Calculated properties

splitting of surface-bound Mo(N(CH3)2)4 into the adsorbates Mo(CH3NCH2)(N(CH3)2)3 and H on the (110) face of molybdenum carrying 14.3 preadsorbed zinc atoms per nm², supercell area of 1.75 nm² by rev-vdW-DF2 (remark: this method missed its lab check on clean surfaces' barriers; the barrier may be too high, as the path starts above the reactants' lowest state; it binds differently on the clean surface) => difference in gas-referenced transition-state energy between the covered and clean surfaces (covered − clean) 4.12 eV
the reaction BH3* → BH2* + H* on Rh(111) precovered with 1.3 hfac per nm², 1.57 nm² cell, hfac: hexafluoroacetylacetonate by optB88-vdW//rev-vdW-DF2 (remark: the same calculation in rev-vdW-DF2 missed its lab check on clean surfaces' barriers; the clean surface's cell may differ in width) => difference in gas-referenced transition-state energy between the covered and clean surfaces (covered − clean) -0.02 eV
Ru(acac)3* ⟶ Ru(CH3C(O)CHC(CH2)O)(acac)2* + H* over Ru(10-15) at a precoverage of 4.1 CH3 nm⁻², 1.69 nm² cell, acac: acetylacetonate by RPBE//rev-vdW-DF2 => difference in gas-referenced transition-state energy between the covered and clean surfaces (covered − clean) 3.79 eV